First-principles data

[DFT (PBEsol)] (101)-oriented alpha-cristobalite SiO2 with 4.9 Q3 Si-OH surface sites per nm², band of the bend of OH bonded to Si (one mode per cell) at the reacting site after the step O-H* + HfCp(NMe2)3 → O-Hf(NMe2)3* + CpH, computational cell 1.6 nm² in area (remark: not checked against measurements; the product may have lower forms): IR band intensity per simulation cell (electric field along the surface normal) = 18 km/mol